Computed values

SrLi2GeS2Se2 (space group C2) (+1% biaxial strain in the (001) plane) was studied in r2SCAN+D3(BJ), where its mean high-frequency relative permittivity equals 4.878 and its directionally averaged long-wavelength refractive index equals 2.208. Within HISS, FeGa2 (space group No. 47) is found to have a net magnetization of 0.00 μB/atom.